{"compound": "amorphous indium gallium oxide with an atomic In:Ga ratio of 3:1", "system": "O atom (bonded to 1 In and 2 Ga; 1.83 Å from the defect) at interstitial H (charge -1; as a hydroxyl; nearest metals In at 2.7 Å, In at 2.7 Å, In at 2.7 Å, Ga at 2.8 Å and In at 3.2 Å)", "method": "r2SCAN meta-GGA", "remark": "such values missed their lab check; a learned potential made the glass; metals trap two of the electrons, and in HSE06 such forms are almost never as stable as charge +1; includes a lasting rearrangement of the glass", "oxygen-17 quadrupolar coupling C_Q [MHz]": 4.16, "asymmetry ηQ of the quadrupole coupling tensor": 0.54}